Simulation summary

Calculations on wurtzite BeO (P63mc) (-2.4% uniaxial strain along [1-100]) with MS1 yield a CBM effective mass of 0.59 m_0. Calculations on C8H6Te2 (P2_1/c, no. 14) (under 0.5 GPa) with r2SCAN yield a CBM effective mass of 1.94 m_0. Calculations on CdSnMg2O4 (Pmm2) with r2SCAN yield a CBM effective mass of 0.41 m_0. With r2SCAN+rVV10, we obtain for K5AgO2Se (P4/mmm, no. 123) (-2% axial strain in the [001] direction) a CBM effective mass of 1.06 m_0.